Simulation summary

At the PBEsol level, tetragonal O3SnTi shows an elastic stiffness coefficient c13 of 61.20 GPa, an elastic stiffness coefficient c33 of 56.42 GPa, an elastic stiffness coefficient c44 of 28.22 GPa, a Hill-averaged Poisson ratio of 0.286, a longitudinal acoustic velocity (polycrystalline average) of 4.819 km/s and an isotropic aggregate VS of 2.639 km/s.